Simulation summary

Q: What does PET-MAD-S 1.6 (machine-learned potential) give for a neutral native Pd interstitial in monoclinic Ir2 Pd1 Pt1 Si4 (Pm, #6) (supercell size: 32 atoms, reference: pure elements)?
A: The formation enthalpy is 2.41 eV.

Task: estimate the DFT (PBE) result for a neutral vacancy on the Si sublattice in fluorite-type NiSi2 (supercell size: 24 atoms, chemical potential limit: Si-rich).
Answer: formation enthalpy 0.85 eV

Task: estimate the DFT (PBEsol) result for a neutral Al vacancy (8-fold site) in Ru4CoNiAl6 (Cmmm) (36-atom cell, from the pure elements).
Answer: formation enthalpy 4.28 eV

Q: What does r2SCAN+D3(BJ) give for a neutral vacancy on the O sublattice (next to 3 Mg and 1 Zn) in trigonal Cd1 Mg1 O3 Zn1 (P3m1, #156) (supercell size: 36 atoms, reference: pure elements) (remark: doubtful: it includes the strain energy of another functional's geometry)?
A: The formation enthalpy is 5.69 eV.

Task: estimate the SevenNet-0+D3(BJ) (machine-learned potential) result for a neutral Sn antisite on the Si site in cubic Si1 Sn7 (P-43m, #215) (supercell size: 32 atoms, chemical potential limit: Sn-rich).
Answer: formation enthalpy 0.04 eV

Task: estimate the rSCAN result for a neutral vacancy on the Al sublattice in rhombohedral Al1 In1 S3 (R3c, #161) (supercell size: 30 atoms, reference: pure elements) (remark: doubtful: it includes the strain energy of another functional's geometry).
Answer: formation enthalpy 6.43 eV

Task: estimate the PET-OMat-S+D3(BJ) (machine-learned potential) result for a neutral vacancy on the Se sublattice (site 2 of 6) in trigonal Mo1 Se3 Te1 W1 (P3m1, #156) (supercell size: 36 atoms, reference: pure elements).
Answer: formation enthalpy 3.45 eV

Task: estimate the optB88-vdW result for a neutral vacancy on the Mo sublattice in hexagonal Mo1 S2 Se2 Ta1 (P-6m2, #187) (supercell size: 24 atoms, reference: pure elements).
Answer: formation enthalpy 4.71 eV

Task: estimate the PET-OMAD-S+D3(BJ) (machine-learned potential) result for a neutral S antisite on the Te site (site 3 of 4) in monoclinic Bi1 S2 Sb3 Te4 (Cm, #8) (supercell size: 30 atoms, reference: pure elements).
Answer: formation enthalpy -0.27 eV

Task: estimate the PET-MAD-S 1.6 (machine-learned potential) result for a neutral vacancy on the Ta sublattice (site 2 of 2) in hexagonal C1 Ta1 (P63mc, #186) (supercell size: 32 atoms, chemical potential limit: Ta-rich).
Answer: formation enthalpy 3.92 eV

Q: What does r2SCAN+SOC give for a neutral vacancy on the Ti sublattice (next to 8 Al, 2 Ta and 2 Ti) in monoclinic Al2 Ta1 Ti1 (C2/m, #12) (supercell size: 36 atoms, reference: pure elements) (remark: doubtful: it includes the strain energy of another functional's geometry)?
A: The formation enthalpy is 2.37 eV.

Q: What does PW91 give for a neutral Sn-on-Ge antisite in Sn4C3Ge (R3m) (32-atom cell, from the pure elements) (remark: doubtful: it includes the strain energy of another functional's geometry)?
A: The formation enthalpy is 1.16 eV.

Task: estimate the rev-vdW-DF2 result for a neutral vacancy on the Te sublattice in rhombohedral Ge1 S1 Sn1 Te1 (R3m, #160) (supercell size: 28 atoms, reference: pure elements).
Answer: formation enthalpy 2.04 eV

Task: estimate the DFT (PBEsol) result for a neutral vacancy on the N sublattice in rhombohedral Ca2 I1 N1 (R-3m, #166) (supercell size: 28 atoms, reference: pure elements).
Answer: formation enthalpy 3.37 eV

Q: What does DFT (PBE) give for a neutral Si vacancy (site 1 of 5) in GeSi5N8 (Pm) (28-atom cell, from the pure elements)?
A: The formation enthalpy is 11.22 eV.

Q: What does r2SCAN+rVV10 give for a neutral Ge vacancy in Mg2GeHfO6 (R3) (40-atom cell, from the pure elements) (remark: doubtful: it includes the strain energy of another functional's geometry)?
A: The formation enthalpy is 11.22 eV.